Calculated properties

[r2SCAN] HfTi3N2 (P-3m1): closest Ti–N contact distance = 2.09 Å, closest Hf–N contact distance = 2.21 Å
[r2SCAN] tetragonal IrPrP (I4_1md, no. 109): ⟨q_Bader⟩(Pr) = 1.69 e, ⟨q_Bader⟩(Ir) = -1.00 e, ⟨q_Bader⟩(P) = -0.69 e
[r2SCAN] tetragonal Mg4ScY3 (P4/mmm, no. 123): atomic volume = 27 Å3/atom
[HSE06] triclinic C7H4CuN4O3 (P-1, no. 2): calculated Eg (direct) = 2.51 eV